When an O atom (bonded to 1 In, 1 Ga and 2 Zn; 2.76 Å from the defect) at an O vacancy (charge +2; the missing O was bonded to 1 In, 2 Ga and 1 Zn; nearest metals In at 2.3 Å, Zn at 2.3 Å, Ga at 2.4 Å, Ga at 2.7 Å and Ga at 2.9 Å) in amorphous-phase InGaZnO4 is calculated with HSE06 on r2SCAN geometries (remark: such values missed their lab check; a learned potential made the glass; includes a lasting rearrangement of the glass), the C_Q(¹⁷O) is 1.49 MHz.